First-principles data

## Cs4ZrO4 (P21/c, #14)
r2SCAN+rVV10 results
nearest neighbours (Zr–O): 1.98 Å
nearest neighbours (Cs–O): 2.86 Å

## NaI2 (C2/c)
r2SCAN+rVV10 results
nearest neighbours (Na–I): 3.13 Å

## K2TlVSe4 (I-42m, #121)
r2SCAN+rVV10 results
nearest neighbours (V–Se): 2.29 Å
nearest neighbours (Tl–Se): 3.06 Å
nearest neighbours (K–Se): 3.24 Å

## NiPd3O6 (Cmmm, #65)
r2SCAN+U results
nearest neighbours (Pd–O): 1.94 Å
nearest neighbours (Ni–O): 2.12 Å

## Sc2Ti4Sn3N3 (C2/c, #15)
r2SCAN results
nearest neighbours (Ti–N): 2.11 Å
nearest neighbours (Sc–N): 2.21 Å
nearest neighbours (Sc–Sn): 2.96 Å

## Ba2CeThP4 (P2/m, #10)
r2SCAN+rVV10 results
nearest neighbours (Ce–P): 2.89 Å
nearest neighbours (Th–P): 2.92 Å
nearest neighbours (Ba–P): 3.26 Å

## Cs4CaSn3Cl12 (Im-3m)
r2SCAN+rVV10 results
nearest neighbours (Ca–Cl): 2.70 Å
nearest neighbours (Sn–Cl): 2.75 Å
nearest neighbours (Cs–Cl): 3.88 Å

## Sr3PuN4 (Fmm2)
r2SCAN results
nearest neighbours (Pu–N): 1.97 Å
nearest neighbours (Sr–N): 2.58 Å

## Ni15GeSi4 (P4/mmm, #123)
r2SCAN results
nearest neighbours (Ni–Ni): 2.44 Å
nearest neighbours (Ni–Si): 2.44 Å
nearest neighbours (Ni–Ge): 2.46 Å

## Cd5ZnBr12 (C2/m, #12)
r2SCAN+rVV10 results
nearest neighbours (Zn–Br): 2.64 Å
nearest neighbours (Cd–Br): 2.77 Å

## C14H14Mn2NO8P (P-1, #2)
r2SCAN+rVV10 results
nearest neighbours (H–C): 1.09 Å
nearest neighbours (C–O): 1.15 Å
nearest neighbours (N–C): 1.50 Å
nearest neighbours (N–P): 1.62 Å
nearest neighbours (Mn–C): 1.77 Å

## Sc6Si2C (Fm-3m, #225)
r2SCAN results
nearest neighbours (Sc–C): 2.18 Å
nearest neighbours (Sc–Si): 3.10 Å